First-principles data

## low-density a-InGaZnO4 (ρ = 5.24 g/cm³), O atom (bonded to 2 In and 1 Ga at 1.82 to 2.15 Å), defect-free, quenched sample 4
r2SCAN with semicore states results
remark: such values missed their lab check; a learned potential made the glass
¹⁷O quadrupolar coupling constant C_Q: 5.15 MHz